Task: estimate the r2SCAN+rVV10 on r2SCAN geometries result for Sn interstitial in a-Al$_2$O$_3$ (net charge 0, mean of per-cell minimum-energy sites) (remark: not checked against measurements; a learned potential made the glass).
Answer: solution energy relative to bulk Sn 2.91 eV and solution energy with a gas-phase Sn atom as reference -0.48 eV

Q: What does PBE0-D3(BJ) on r2SCAN+rVV10 geometries give for one H2O molecule in amorphous silicon oxycarbide with 9% C and no H (modelled as Si42C10O64) (at one cell's lowest site, centred 2.31 Å from the nearest atom of the undisturbed glass, closest contact H to O 1.82 Å) (remark: not checked against measurements; the glass is a bond-switching model; for the intact gas, which may also react with the glass)?
A: The binding energy of the dissolved species in the host (free gas as zero, negative if bound) is -0.73 eV.

Q: What does r2SCAN give for an extra Ru atom in hydrogenated amorphous silicon carbide (SiC:H) with 42% H (charge -1, Fermi level at mid-gap, mean over cells' lowest sites) (remark: not checked against measurements; the glass is a bond-switching model)?
A: The solution energy relative to bulk Ru is 1.63 eV and the solution energy with a gas-phase Ru atom as reference is -4.64 eV.

Q: What does DD-PBE0 on r2SCAN geometries give for interstitial La in a-SiCN:H with 39 at.% H (+1 charge state, Fermi level at the middle of the gap, averaged over supercells using the most stable site in each) (remark: not checked against measurements; the glass is a bond-switching model)?
A: The solution energy with a gas-phase La atom as reference is -4.79 eV.

Q: What does r2SCAN give for a F interstitial ($\mathrm{F_{i}}$) in hexagonal TaN (P$\bar{6}$m2) (most favorable position, F surrounded by 3 Ta and 6 N atoms, supplied by HF decomposition with H$_2$ evolution) (remark: not checked against measurements)?
A: The heat of solution without zero-point correction is 3.69 eV and the E$_{sol}$ (with ZPE) is 3.70 eV.

Task: estimate the PBE0-D3(BJ) on r2SCAN+rVV10 geometries result for one H2O molecule in a-SiCN:H with 21 at.% H (modeled as Si$_{46}$N$_{32}$C$_{26}$H$_{28}$) (lowest-energy site in one cell, centered 2.05 Å from the nearest atom of the pristine glass, shortest H–H contact 2.00 Å) (remark: not checked against measurements; the glass is a bond-switching model; for the intact gas, which may also react with the glass).
Answer: binding energy of the dissolved species in the host (free gas as zero, negative if bound) -0.66 eV

Task: estimate the HSE06 on r2SCAN geometries result for an extra La atom in amorphous SiO2 with one OH group to six Si (charge +2, Fermi level at mid-gap, mean over cells' lowest sites) (remark: not checked against measurements; the glass is a bond-switching model; charge or spin leaves the guest in some cells).
Answer: solution energy with a gas-phase La atom as reference -5.55 eV

Q: What does PBEsol on r2SCAN geometries give for an extra Na atom in amorphous La2O3 (charge +1, Fermi level at mid-gap, mean over cells' lowest sites) (remark: not checked against measurements; a learned potential made the glass; the glass settled further in some cells)?
A: The solution energy relative to bulk Na is -1.34 eV and the solution energy with a gas-phase Na atom as reference is -2.50 eV.

Q: What does r2SCAN on r2SCAN+rVV10 geometries give for one H2 molecule in InGaZnO$_4$ (amorphous) (lowest-energy interstitial site of one cell, centre 2.06 Å from the nearest pristine host atom, shortest contact with the host H···O 2.04 Å) (remark: not checked against measurements; a learned potential made the glass; for the intact gas, which may also react with the glass)?
A: The binding energy of the dissolved species in the host (free gas as zero, negative if bound) is 0.32 eV.

Q: What does RPBE on rescaled r2SCAN geometries give for a F interstitial ($\mathrm{F_{i}}$) in tetragonal NbAl$_3$ (I4/mmm) (lowest-energy site, F coordinated by 2 Al and 1 Nb, relative to gas-phase F$_2$) (remark: not checked against measurements)?
A: The heat of solution without zero-point correction is -0.21 eV and the solution energy including r2SCAN zero-point energy is -0.17 eV.

Task: estimate the RPBE on rescaled r2SCAN geometries result for one F atom captured by the Al monovacancy in cubic RuAl (Pm$\bar{3}$m) (F coordinated by 2 Al and 2 Ru, one Ru displaced from its site onto the Al sublattice, vacancy formation energy included, F referenced to F$_2$ gas and removed Al to elemental Al) (remark: not checked against measurements).
Answer: heat of solution without zero-point correction 1.90 eV and solution energy including r2SCAN zero-point energy 1.91 eV

Q: What does r2SCAN+rVV10 on r2SCAN geometries give for Mg interstitial in a-LaAlO$_3$ (+2 charge state, Fermi level at the middle of the gap, averaged over supercells using the most stable site in each) (remark: not checked against measurements; a learned potential made the glass)?
A: The solution energy relative to bulk Mg is -2.91 eV and the solution energy with a gas-phase Mg atom as reference is -4.73 eV.

Task: estimate the PBEsol on r2SCAN geometries result for an interstitial Sb atom in fluorinated silicate glass (SiOF) containing 7% F (-1 charge state, Fermi level at the middle of the gap, averaged over supercells using the most stable site in each) (remark: not checked against measurements; the glass is a bond-switching model).
Answer: solution energy relative to bulk Sb 4.99 eV and solution energy with a gas-phase Sb atom as reference 1.89 eV

Q: What does PBEsol on r2SCAN geometries give for Ag interstitial in a-Ta$_4$N (inserted into the largest voids, then relaxed, average over sites) (remark: not checked against measurements; a learned potential made the glass)?
A: The solution energy relative to bulk Ag is 0.85 eV.

Task: estimate the r2SCAN+rVV10 result for one Kr atom in a-SiC:H with 42 at.% H (modeled as Si$_{40}$C$_{44}$H$_{60}$) (lowest-energy interstitial site of one cell, centre 2.82 Å from the nearest pristine host atom, shortest contact with the host Kr···H 2.84 Å) (remark: not checked against measurements; the glass is a bond-switching model).
Answer: binding energy of the dissolved species in the host (free gas as zero, negative if bound) -0.36 eV and ZPE correction to E$_{sol}$ 0.01 eV

Q: What does r2SCAN+rVV10 on r2SCAN geometries give for an extra Ni atom in organosilicate glass (SiCOH) with two methyl groups to three Si (charge -1, Fermi level at mid-gap, mean over cells' lowest sites) (remark: not checked against measurements; the glass is a bond-switching model)?
A: The solution energy relative to bulk Ni is 4.99 eV and the solution energy with a gas-phase Ni atom as reference is 0.14 eV.

Task: estimate the RPBE on r2SCAN geometries result for an Ag-for-Cu substitution (AgCu) in tetragonal CuAl$_2$ (I4/mcm) (chemical potentials bounded by the elemental phases or spontaneous vacancy formation, competing compounds not considered) (remark: not checked against measurements).
Answer: Ag impurity formation energy in the Cu-rich limit, referenced to bulk Ag 0.82 eV and Ag impurity formation energy in the Al-rich limit, referenced to bulk Ag 0.36 eV

Q: What does RPBE on r2SCAN geometries give for an Ag-for-Ti substitution (AgTi) in hexagonal Ti$_5$Si$_3$ (P6$_3$/mcm) (most stable of the symmetry-inequivalent sites, chemical-potential limits from the pure elements or the onset of spontaneous vacancies, other compounds neglected) (remark: not checked against measurements)?
A: The Ag impurity formation energy in the Ti-rich limit, referenced to bulk Ag is 1.81 eV and the Ag impurity formation energy in the Si-rich limit, referenced to bulk Ag is 0.61 eV.

Task: estimate the r2SCAN result for a Co-for-Mo substitution (CoMo) in hexagonal MoP (P$\bar{6}$m2) (chemical potentials bounded by the elemental phases or spontaneous vacancy formation, competing compounds not considered) (remark: not checked against measurements).
Answer: Co impurity formation energy in the Mo-rich limit, referenced to bulk Co 1.65 eV and Co impurity formation energy in the P-rich limit, referenced to bulk Co 0.24 eV

Q: What does RPBE on rescaled r2SCAN geometries give for interstitial F in PtAl2 (Fm-3m) (most stable site, F next to 2 Al and 1 Pt, F taken from HF with release of H2) (remark: not checked against measurements; a lower, broken-up form of the interstitial isn't counted)?
A: The heat of solution without zero-point correction is 1.37 eV and the solution energy including r2SCAN zero-point energy is 1.32 eV.

Q: What does r2SCAN+rVV10 give for one HCl molecule in B/P co-doped amorphous silica (3 B and 2 P per 14 Si, Si$_{28}$B$_6$P$_4$O$_{75}$ supercell) (lowest-energy interstitial site of one cell, centre 2.67 Å from the nearest pristine host atom, shortest contact with the host H···O 1.48 Å) (remark: not checked against measurements; the glass is a bond-switching model; for the intact gas, which may also react with the glass)?
A: The binding energy of the dissolved species in the host (free gas as zero, negative if bound) is -0.61 eV and the ZPE correction to E$_{sol}$ is 0.05 eV.

Q: What does r2SCAN give for an interstitial Bi atom in fluorinated silicate glass (SiOF) containing 7% F (+3 charge state, Fermi level at the middle of the gap, averaged over supercells using the most stable site in each) (remark: not checked against measurements; the glass is a bond-switching model)?
A: The solution energy relative to bulk Bi is 7.67 eV and the solution energy with a gas-phase Bi atom as reference is 5.39 eV.

Task: estimate the PBE0-D3(BJ) on r2SCAN+rVV10 geometries result for one NH3 molecule in low-k organosilicate glass (SiCOH) with a 2:3 CH3:Si ratio (Si$_{27}$C$_{18}$O$_{45}$H$_{54}$ supercell) (lowest-energy interstitial site of one cell, centre 3.16 Å from the nearest pristine host atom, shortest contact with the host H···O 2.34 Å) (remark: not checked against measurements; the glass is a bond-switching model).
Answer: binding energy of the dissolved species in the host (free gas as zero, negative if bound) -0.41 eV

Task: estimate the r2SCAN result for an extra Cu atom in borophosphosilicate glass with three B and two P to 14 Si (charge 0, mean over cells' lowest sites) (remark: not checked against measurements; the glass is a bond-switching model).
Answer: solution energy relative to bulk Cu 2.84 eV and solution energy with a gas-phase Cu atom as reference -1.06 eV

Q: What does RPBE on rescaled r2SCAN geometries give for one F atom captured by the C monovacancy in cubic TaC (Fm$\bar{3}$m) (6 Ta and 12 C around F, counting C vacancy formation relative to pure C, F supplied by HF with loss of H$_2$) (remark: not checked against measurements)?
A: The heat of solution without zero-point correction is 1.61 eV and the solution energy including r2SCAN zero-point energy is 1.53 eV.

Q: What does RPBE on r2SCAN geometries give for a W-for-Al substitution (WAl) in cubic NiAl (Pm$\bar{3}$m) (chemical potentials bounded by the elemental phases or spontaneous vacancy formation, competing compounds not considered) (remark: not checked against measurements)?
A: The W impurity formation energy in the Ni-rich limit, referenced to bulk W is 0.97 eV and the W impurity formation energy in the Al-rich limit, referenced to bulk W is 2.01 eV.

Task: estimate the r2SCAN result for one O atom captured by the Hf monovacancy in cubic HfN (Fm$\bar{3}$m) (O with 3 Hf and 4 N neighbors, incl. Hf vacancy formation, μ_O from H$_2$O with H$_2$ as product, μ_Hf from pure Hf) (remark: not checked against measurements; a site further from the vacancy may bind it more).
Answer: heat of solution without zero-point correction 2.90 eV and E$_{sol}$ (with ZPE) 2.71 eV

Task: estimate the r2SCAN result for an Al interstitial ($\mathrm{Al_{i}}$) in tetragonal Ta$_4$N$_3$ (I4/mmm) (ordered alloy) (remark: not checked against measurements).
Answer: solution energy of Al relative to bulk Al 6.03 eV

Q: What does PBEsol on r2SCAN geometries give for an Al-for-W substitution (AlW) in cubic WN (Pm$\bar{3}$m) (chemical potentials bounded by the elemental phases or spontaneous vacancy formation, competing compounds not considered) (remark: not checked against measurements)?
A: The Al impurity formation energy in the W-rich limit, referenced to bulk Al is 0.75 eV and the Al impurity formation energy in the N-rich limit, referenced to bulk Al is -0.34 eV.

Q: What does RPBE on r2SCAN geometries give for a Mn-for-Ti substitution (MnTi) in tetragonal Ti$_2$N (P4$_2$/mnm) (chemical potentials bounded by the elemental phases or spontaneous vacancy formation, competing compounds not considered) (remark: not checked against measurements)?
A: The Mn impurity formation energy in the Ti-rich limit, referenced to bulk Mn is 1.63 eV and the Mn impurity formation energy in the N-rich limit, referenced to bulk Mn is -0.14 eV.

Q: What does HSE06 on r2SCAN geometries give for an interstitial In solute atom in hydrogen-containing amorphous silicon nitride (SiN:H, 20% H) (+2 charge state, Fermi level at the middle of the gap, averaged over supercells using the most stable site in each) (remark: not checked against measurements; the glass is a bond-switching model; the guest binds to a flaw of the glass in some cells)?
A: The solution energy with a gas-phase In atom as reference is 0.88 eV.

Task: estimate the PBE0-D3(BJ) on r2SCAN+rVV10 geometries result for one H2 molecule in SiO$_2$ (amorphous) (lowest-energy interstitial site of one cell, centre 3.06 Å from the nearest pristine host atom, shortest contact with the host H···O 2.78 Å) (remark: not checked against measurements; a learned potential made the glass).
Answer: binding energy of the dissolved species in the host (free gas as zero, negative if bound) -0.16 eV